First-principles data

Within r²SCAN+rVV10, C14H10O2 in P-1 is found to have an electron effective mass of 4.70 m₀. titanium selenide (Ti2Se9) in P-1 was studied in r²SCAN+rVV10, where its electron effective mass equals 1.40 m₀.